DFT results

compound, space group, case, method, ionization energy [eV]
Cd2 Hg2 S5 Zn1, #44, "(100) slab, 6.1 Å slab", rSCAN, 5.92